Calculated properties

1. SnZrS₄ (space group #26), ultrathin sheet, layer number N = 1: HSE06+D3 calculated VBM–CBM gap 1.20 eV
2. Ir₃Ti₄ (space group #2), (0 0 1) face, 11.7 Å thick: PBEsol calculated VBM–CBM gap 0.00 eV
3. Ga₂Pt₂ScSr (space group #164), (101̄0) face, 11.4 Å thick: HSE06 calculated VBM–CBM gap 0.00 eV
4. AlPd₂ (space group #139), (1 0 1) face, 14.1 Å thick: HSE06 calculated VBM–CBM gap 0.00 eV
5. Al₇GaSb₇As (space group #25): r2SCAN50 calculated VBM–CBM gap 3.03 eV
6. SiGe (space group Cm), (010) surface, 5.9 Å film, hydrogen-capped: HSE06@PBE calculated VBM–CBM gap 2.12 eV; vs measured: Si0.5Ge0.5 (alloy, amorphous): optical gap 1.43 eV (film, hydrogenated a-Si,Ge:H, about 50 at.% Ge, magnetron sputtered, Tauc plot)
7. Ru4FeGa5 (space group P4/mmm), (110) surface, 4.2 Å film: HSEsol calculated VBM–CBM gap 0.00 eV
8. AgBO2 (space group C2/c), (001) surface, 5.7 Å film: r2SCAN+rVV10 calculated VBM–CBM gap 2.70 eV
9. chalcopyrite AISe (space group #122), (1 1 0) face, 8.6 Å thick: HSE06 calculated VBM–CBM gap 1.99 eV; vs measured: bulk AgInSe2 (chalcopyrite, I-42d): band gap 1.2 eV (direct)
10. TaSn4S5Se5 (space group Cm), sheet, 1 layer: SG4 calculated VBM–CBM gap 0.00 eV
11. Rh₂LaO₆ (space group #162): HSE06 calculated VBM–CBM gap 0.00 eV
12. AgYSrSTe₂ (space group #63): HISS calculated VBM–CBM gap 1.92 eV
13. InPt₂Ba (space group #194), (101̄0) face, 8.0 Å thick: HSE06 calculated VBM–CBM gap 0.00 eV
14. L12 Ni₃Ge: r2SCAN+rVV10 calculated VBM–CBM gap 0.00 eV
15. Sn₂Al₃ZnCa₃ (space group #189), (101̄0) face, 12.6 Å thick: LDA calculated VBM–CBM gap 0.00 eV
16. CoIr₃Ru, (001) thin film, about 10 Å thick, orientation given in the ordered crystal's axes, with nickel in place of the outermost iridium: HSEsol calculated VBM–CBM gap 0.00 eV